DFT results

Sr2HfPtO6 [C2/m] (at 10 GPa) was studied in GGA-PBEsol (remark: doubtful), where its hole conductivity effective mass (directional harmonic mean) equals 3.291 m_e.
Within N12, chalcopyrite ZnSiAs2 [I-42d] (+2.4% uniaxial strain along [001]) is found to have a hole conductivity effective mass (directional harmonic mean) of 0.155 m_e.
spinel Li2MoO4 was studied in HSE (remark: doubtful), where its hole conductivity effective mass (directional harmonic mean) equals 1.819 m_e.
Within WC, Sr2CaB6O12 [R-3] is found to have a hole conductivity effective mass (directional harmonic mean) of 2.715 m_e.